Task: estimate the hybrid DFT (HSE06) result for a defect pair of a fluorine-for-oxygen substitution and a scandium-for-hafnium substitution in HfO4Zr (Pc, No. 7) (polar orthorhombic phase, Hf and Zr in alternate (001) planes, charge +1, spin 1/2, on the O site with 2 Hf and 1 Zr at a mean 2.11 Å, about C1 symmetry, nucleus: O with 2 Zr at 2.06 to 2.15 Å and 1 Hf at 2.13 Å, 2.68 Å from the atom with the most spin) (remark: a lower, rearranged state exists).
Answer: ¹⁷O principal hyperfine coupling constant (smallest in magnitude) 0.97 MHz, principal component of A(¹⁷O) with the second-largest magnitude 1.18 MHz, ¹⁷O principal hyperfine coupling constant (largest in magnitude) -18.6 MHz and core-polarisation term of the isotropic ¹⁷O HFCC 5.33 MHz

Task: estimate the hybrid DFT (HSE06) result for N on O's site next to Na on Zn's site in wurtzite ZnO (P63mc) (charge +2, spin 1, about C1 symmetry, nucleus: O with 1 N at 1.25 Å, 1 Zn at 2.11 Å and 1 Na at 2.21 Å, 1.25 Å from the atom with the most spin).
Answer: ¹⁷O principal hyperfine coupling constant (smallest in magnitude) 28.4 MHz, principal component of A(¹⁷O) with the second-largest magnitude -44.1 MHz, ¹⁷O principal hyperfine coupling constant (largest in magnitude) -68.3 MHz and core-polarisation term of the isotropic ¹⁷O HFCC 45.7 MHz

Task: estimate the hybrid DFT (HSE06) result for C on O's site next to Si on Zr's site in monoclinic ZrO2 (P21/c) (charge +1, spin 1/2, on the O site with 4 Zr at a mean 2.21 Å, about C1 symmetry, nucleus: O with 3 Zr at 2.06 to 2.18 Å, 2.86 Å from the atom with the most spin) (remark: this charge is never the stable one).
Answer: ¹⁷O principal hyperfine coupling constant (smallest in magnitude) -4.98 MHz, principal component of A(¹⁷O) with the second-largest magnitude -5.01 MHz, ¹⁷O principal hyperfine coupling constant (largest in magnitude) -9.59 MHz and core-polarisation term of the isotropic ¹⁷O HFCC 0.92 MHz

Task: estimate the hybrid DFT (HSE06) result for a defect pair of an aluminum-for-silicon substitution and a nitrogen-for-oxygen substitution in hafnon (HfO4Si) (charge +1, spin 1/2, about C1 symmetry, nucleus: O with 1 N at 1.43 Å, 1 Si at 1.75 Å and 2 Hf at 2.42 to 2.43 Å, 1.43 Å from the atom with the most spin) (remark: this charge is never the stable one).
Answer: ¹⁷O principal hyperfine coupling constant (smallest in magnitude) -2.13 MHz, principal component of A(¹⁷O) with the second-largest magnitude 2.52 MHz, ¹⁷O principal hyperfine coupling constant (largest in magnitude) -34.2 MHz and core-polarisation term of the isotropic ¹⁷O HFCC 5.84 MHz

Task: estimate the hybrid DFT (HSE06) result for a defect pair of a lithium-for-magnesium substitution and a titanium-for-magnesium substitution in MgO (charge 0, spin 1/2, about Cs symmetry, nucleus: O with 5 Mg at 2.11 to 2.13 Å and 1 Ti at 2.13 Å, 2.13 Å from the atom with the most spin).
Answer: ¹⁷O principal hyperfine coupling constant (smallest in magnitude) 4.24 MHz, principal component of A(¹⁷O) with the second-largest magnitude 4.52 MHz, ¹⁷O principal hyperfine coupling constant (largest in magnitude) -5.97 MHz and core-polarisation term of the isotropic ¹⁷O HFCC 1.58 MHz

Task: estimate the hybrid DFT (HSE06) result for Ti on Hf's site next to interstitial H in HfO2 (Pca21) (charge -3, spin 1, about C1 symmetry, nucleus: O with 2 Hf at 1.99 to 2.06 Å and 1 Ti at 2.21 Å, 2.21 Å from the atom with the most spin) (remark: the electron may be partly the host's own).
Answer: ¹⁷O principal hyperfine coupling constant (smallest in magnitude) 0.28 MHz, principal component of A(¹⁷O) with the second-largest magnitude 1.76 MHz, ¹⁷O principal hyperfine coupling constant (largest in magnitude) 2.66 MHz and core-polarisation term of the isotropic ¹⁷O HFCC 0.27 MHz

Q: What does hybrid DFT (HSE06) give for a defect pair of a fluorine-for-oxygen substitution and an oxygen monovacancy in hexagonal La2O3 (P-3m1, No. 164) (charge -1, spin 1, on the O site with 6 La at a mean 2.73 Å and the O site with 4 La at a mean 2.39 Å, about Cs symmetry, nucleus: O with 4 La at 2.32 to 2.41 Å, 4.54 Å from the atom with the most spin, mean of 2 alike)?
A: The ¹⁷O principal hyperfine coupling constant (smallest in magnitude) is 0.70 MHz, the principal component of A(¹⁷O) with the second-largest magnitude is 1.82 MHz, the ¹⁷O principal hyperfine coupling constant (largest in magnitude) is -4.50 MHz and the core-polarisation term of the isotropic ¹⁷O HFCC is 0.99 MHz.

Task: estimate the hybrid DFT (HSE06) result for a defect pair of a hafnium-for-aluminum substitution and an oxygen monovacancy in alpha-Al2O3 (charge 0, spin 1/2, about C1 symmetry, nucleus: O with 4 Al at 1.86 to 2.02 Å, 3.01 Å from the atom with the most spin).
Answer: ¹⁷O principal hyperfine coupling constant (smallest in magnitude) -26.7 MHz, principal component of A(¹⁷O) with the second-largest magnitude -27.0 MHz, ¹⁷O principal hyperfine coupling constant (largest in magnitude) -38.2 MHz and core-polarisation term of the isotropic ¹⁷O HFCC 2.32 MHz

Q: What does hybrid DFT (HSE06) give for Li on Ga's site next to O on N's site in wurtzite GaN (P63mc) (charge +1, spin 1, about C1 symmetry, nucleus: O with 1 Li at 1.91 Å and 3 Ga at 1.95 to 1.98 Å, part of the defect, 3.45 Å from the atom with the most spin)?
A: The ¹⁷O principal hyperfine coupling constant (smallest in magnitude) is 0.08 MHz, the principal component of A(¹⁷O) with the second-largest magnitude is 0.62 MHz, the ¹⁷O principal hyperfine coupling constant (largest in magnitude) is -0.97 MHz and the core-polarisation term of the isotropic ¹⁷O HFCC is 0.49 MHz.

Task: estimate the hybrid DFT (HSE06) result for Al on Ga's site next to Li on Ga's site in beta-Ga2O3 (C2/m) (charge +1, spin 3/2, on the Ga site with 4 O at a mean 1.84 Å and the Ga site with 6 O at a mean 2.00 Å, about C1 symmetry, nucleus: O with 3 Ga at 1.85 to 2.00 Å, 4.98 Å from the atom with the most spin) (remark: the ground state is unsure).
Answer: ¹⁷O principal hyperfine coupling constant (smallest in magnitude) -3.84 MHz, principal component of A(¹⁷O) with the second-largest magnitude -3.93 MHz, ¹⁷O principal hyperfine coupling constant (largest in magnitude) -28.7 MHz and core-polarisation term of the isotropic ¹⁷O HFCC 6.98 MHz

Q: What does hybrid DFT (HSE06) give for a defect pair of an aluminum-for-silicon substitution and interstitial lithium in α-quartz O2Si (charge +1, spin 1/2, about C1 symmetry, nucleus: O with 1 Si at 1.69 Å and 1 Al at 1.82 Å, with the most spin) (remark: HSE06, which gave the structure, may spread the hole too far)?
A: The ¹⁷O principal hyperfine coupling constant (smallest in magnitude) is 71.0 MHz, the principal component of A(¹⁷O) with the second-largest magnitude is 71.4 MHz, the ¹⁷O principal hyperfine coupling constant (largest in magnitude) is -284 MHz and the core-polarisation term of the isotropic ¹⁷O HFCC is 98.8 MHz.

Task: estimate the hybrid DFT (HSE06) result for O on C's site next to S on C's site in C (Fd-3m) (charge +1, spin 1/2, about Cs symmetry, nucleus: O with 2 C at 1.39 Å, part of the defect, 2.02 Å from the atom with the most spin).
Answer: ¹⁷O principal hyperfine coupling constant (smallest in magnitude) -141 MHz, principal component of A(¹⁷O) with the second-largest magnitude -142 MHz, ¹⁷O principal hyperfine coupling constant (largest in magnitude) -179 MHz and core-polarisation term of the isotropic ¹⁷O HFCC 7.38 MHz

Task: estimate the hybrid DFT (HSE06) result for a defect pair of a calcium-for-yttrium substitution and an oxygen monovacancy in C-type O3Y2 (charge 0, spin 1/2, on the Y site with 6 O at a mean 2.28 Å, about C1 symmetry, nucleus: O with 4 Y at 2.22 to 2.36 Å, 2.22 Å from the atom with the most spin).
Answer: ¹⁷O principal hyperfine coupling constant (smallest in magnitude) -8.34 MHz, principal component of A(¹⁷O) with the second-largest magnitude -8.78 MHz, ¹⁷O principal hyperfine coupling constant (largest in magnitude) -17.2 MHz and core-polarisation term of the isotropic ¹⁷O HFCC 2.05 MHz

Q: What does hybrid DFT (HSE06) give for a defect pair of a nitrogen-for-oxygen substitution and an yttrium-for-zirconium substitution in zircon (O4SiZr) (charge 0, spin 1, about Cs symmetry, nucleus: O with 1 Si at 1.60 Å and 2 Zr at 2.14 to 2.28 Å, 2.7 Å from the atom with the most spin, mean of 2 alike)?
A: The ¹⁷O principal hyperfine coupling constant (smallest in magnitude) is 0.78 MHz, the principal component of A(¹⁷O) with the second-largest magnitude is 1.22 MHz, the ¹⁷O principal hyperfine coupling constant (largest in magnitude) is -7.77 MHz and the core-polarisation term of the isotropic ¹⁷O HFCC is 2.35 MHz.

Task: estimate the hybrid DFT (HSE06) result for an iridium-for-indium substitution in bixbyite In2O3 (Ia-3, No. 206) (charge +1, spin 1/2, on the In site with 6 O at a mean 2.18 Å, about Ci symmetry, nucleus: O with 1 Ir at 2.00 Å and 3 In at 2.22 to 2.29 Å, 2.0 Å from the atom with the most spin, mean of 2 alike).
Answer: ¹⁷O principal hyperfine coupling constant (smallest in magnitude) 4.45 MHz, principal component of A(¹⁷O) with the second-largest magnitude 6.91 MHz, ¹⁷O principal hyperfine coupling constant (largest in magnitude) -25.1 MHz and core-polarisation term of the isotropic ¹⁷O HFCC 6.94 MHz

Q: What does hybrid DFT (HSE06) give for a defect pair of an yttrium-for-titanium substitution and an yttrium-for-titanium substitution in anatase O2Ti (I41/amd, No. 141) (charge -1, spin 1/2, about C1 symmetry, nucleus: O with 3 Ti at 1.93 to 1.97 Å, 2.76 Å from the atom with the most spin, mean of 2 alike)?
A: The ¹⁷O principal hyperfine coupling constant (smallest in magnitude) is -1.89 MHz, the principal component of A(¹⁷O) with the second-largest magnitude is -2.00 MHz, the ¹⁷O principal hyperfine coupling constant (largest in magnitude) is -13.5 MHz and the core-polarisation term of the isotropic ¹⁷O HFCC is 3.02 MHz.